DFT results

We ran r²SCAN+rVV10 on LiMg4InO6 (Cmmm, orthorhombic) and found that its energy of formation is -2.65 eV/atom.

When CuAl2O3(OH) (Cm, monoclinic) is calculated with r²SCAN+D4, the net moment is 0.00 μB/atom.

We ran DFT-r2SCAN on a (10-10) slab of ZrGe2 (P6222, hexagonal) and found that its work function is 3.72 eV.

We ran r²SCAN+rVV10 on KLi2SbTe4 (I-42m) and found that its computed band gap is 0.38 eV.